According to DFT-HSE06, a Si atom (bonded to 4 O at 1.56 to 1.72 Å; 1.5 Å into the amorphous SiO2 from the SiO2/Al2O3 interface nearest the channel's lower face) in a stack of Al2O3/SiO2 on Si(001) (remark: one small model of the interface) has an IAO partial charge on Si in the ground state of 1.80 e.